Within LAK on r²SCAN geometries, an O atom (bonded to 3 Ga; 3.95 Å from the defect) at an O vacancy (charge 0; the missing O was bonded to 3 Ga; nearest metals Ga at 1.4 Å, Ga at 1.9 Å, Ga at 2.3 Å, In at 3.4 Å and Ga at 3.7 Å) in amorphous oxide of In and Ga in the atomic ratio 1:1 (remark: such values missed their lab check; a learned potential made the glass) is found to have a ¹⁷O quadrupole coupling C_Q (eQV_zz/h) of 5.85 MHz.
An O atom (bonded to 1 In and 2 Ga; 3.39 Å from the defect) at an O vacancy (charge +2; the missing O was bonded to 3 In and 1 Ga; nearest metals In at 2.0 Å, In at 2.2 Å, Ga at 2.4 Å, In at 2.8 Å and Zn at 3.6 Å) in low-density a-InGaZnO₄ (ρ = 4.75 g/cm³) was studied in LAK on r²SCAN geometries (remark: such values missed their lab check; a learned potential made the glass; includes a lasting rearrangement of the glass), where its ¹⁷O quadrupole coupling C_Q (eQV_zz/h) equals 4.69 MHz.
An O atom (bonded to 1 Ga and 2 Zn at 1.83 to 1.93 Å) in amorphous indium gallium zinc oxide with an atomic ratio of In:Ga:Zn = 2:3:1 (pristine, quenched model 4) was studied in r²SCAN with semicore states (remark: such values missed their lab check; a learned potential made the glass), where its ¹⁷O quadrupole coupling C_Q (eQV_zz/h) equals 5.34 MHz.
Within LAK on r²SCAN geometries, an O atom (bonded to 1 In, 1 Ga and 2 Zn at 1.83 to 2.36 Å) in amorphous indium gallium zinc oxide with an atomic ratio of In:Ga:Zn = 1:1:2 (pristine, quenched model 8) (remark: such values missed their lab check; a learned potential made the glass) is found to have a ¹⁷O quadrupole coupling C_Q (eQV_zz/h) of -1.83 MHz.